Calculated properties

| Compound | Symmetry | System | Functional | Remark | Result |
|---|---|---|---|---|---|
| W2Mo2STe7 | Pm | +2% uniaxial strain along [100] | r2SCAN meta-GGA | - | hole mass (harmonic mean over directions) 1.621 m_e |
| Ga4Al2P5As | Cm, monoclinic | +2% biaxial strain parallel to (001) | DFT (PBE) | - | hole mass (harmonic mean over directions) 0.284 m_e |
| ordered Ba0.5Sr0.5TiO3 | P4/mmm, tetragonal | +0.5% axial strain in the [001] direction | DFT (PBE) | doubtful | hole mass (harmonic mean over directions) 1.225 m_e |
| Pb2ZrTiO6 | P4/mmm | at 7.5 GPa | DFT (PBEsol) | - | hole mass (harmonic mean over directions) 0.402 m_e |
| ScY2AlO6 | R3 | - | DFT (PBEsol) | doubtful | hole mass (harmonic mean over directions) 1.808 m_e |
| SiO2 | Ama2, orthorhombic | +2% biaxial strain parallel to (100) | DFT-LDA | - | hole mass (harmonic mean over directions) 3.482 m_e |
| HfCl4 | P2/c, monoclinic | - | r2SCAN meta-GGA | doubtful | hole mass (harmonic mean over directions) 1.726 m_e |
| ordered SrMo0.5W0.5O4 | I-4, tetragonal | - | mBJ | doubtful | hole mass (harmonic mean over directions) 3.284 m_e |
| ordered YGa0.5In0.5N2 | Cm, monoclinic | - | DFT (PBE) | - | hole mass (harmonic mean over directions) 0.588 m_e |
| Ba2ZrHfO6 | P4/mmm | on the lattice of Ba2ZrTiO6 | vdW-DF-C09 | doubtful | hole mass (harmonic mean over directions) 1.163 m_e |
| Pb2BiTaO6 | Fm-3m, cubic | - | DFT (PBE) | - | hole mass (harmonic mean over directions) 0.337 m_e |
| Zn3S2Te | P3m1, trigonal | - | GLLB-SC | - | hole mass (harmonic mean over directions) 0.289 m_e |
| CuAlI4 | - | two-dimensional (2D) nanosheet, +0.5% in-plane biaxial strain | PBE+D3(BJ) | doubtful | hole mass (harmonic mean over directions) 0.849 m_e |
| Pb6SSe2Te3 | C2/m, monoclinic | - | LAK | doubtful | hole mass (harmonic mean over directions) 0.153 m_e |
| Ta2O5 | Cmmm, orthorhombic | (100) plane strained biaxially by +1%, remaining dimensions unchanged | DFT (PBE) | - | hole mass (harmonic mean over directions) 2.291 m_e; energy relative to the unstrained cell 4.538 meV/atom; mean in-plane stress, positive in tension 5.333 GPa |
| ordered AlP0.25As0.75 | P-4m2, tetragonal | - | r2SCAN meta-GGA | - | hole mass (harmonic mean over directions) 0.289 m_e; shear modulus (Hill average) 46.35 GPa; Young's modulus (Hill average) 116.5 GPa; elastic constant C11 150.7 GPa; elastic constant C12 30.35 GPa |
| ordered Y3Sc0.5In0.5N4 | R-3m, rhombohedral | - | LDA (VWN) | - | hole mass (harmonic mean over directions) 0.633 m_e |
| Zn2Cd4SeTe5 | Pmm2, orthorhombic | - | GLLB-SC | - | hole mass (harmonic mean over directions) 0.208 m_e |
| MgCdS2 | R-3m | +1.5% biaxial strain in the (0001) plane, other dimensions held | DFT-LDA | - | hole mass (harmonic mean over directions) 0.664 m_e; energy relative to the unstrained cell 5.027 meV/atom; mean in-plane stress, positive in tension 2.823 GPa |
| wurtzite BP | - | -0.5% biaxial strain parallel to (0001) | DFT (PBE) | - | hole mass (harmonic mean over directions) 0.368 m_e; energy relative to the unstrained cell 1.055 meV/atom; mean in-plane stress, positive in tension -2.340 GPa |
| BeCd2HgSe4 | Pmm2, orthorhombic | - | DFT-LDA | - | hole mass (harmonic mean over directions) 0.159 m_e |
| Si2GeN4 | P21/m | -2% uniaxial strain along [100] | GFN1-xTB (tight binding) | - | hole mass (harmonic mean over directions) 2.131 m_e; energy relative to the unstrained cell 2.550 meV/atom; uniaxial stress, positive in tension -3.387 GPa |
| Al4P2AsSb | Cm | - | PBE+D3 | - | hole mass (harmonic mean over directions) 0.252 m_e |
| scrutinyite-type SnO2 | - | - | DFT (PBEsol) | doubtful | hole mass (harmonic mean over directions) 2.212 m_e |